compound, symmetry, theory, remark, calculated band gap [eV]
ErReO5, I-4, PBE0, 4f levels left out, 5.11
Ba2AgO4, #139, r2SCAN, -, 0.00
LiLuPt3Be13, Imm2, HSE06, -, 0.66
LaAcO2Te, #107, DD-r²SCANH with spin-orbit coupling, -, 3.19